First-principles data

Crystal  Symmetry  System  Theory  Result
CuPdAg4  Pmmm, #47  -  PBEsol  lowest optical phonon at the zone centre (negative if imaginary) 56.35 cm⁻¹
CdI2-type hafnium(IV) selenide  -  at 3 GPa  HSE06+D3(BJ)  volume 22 Å³ per atom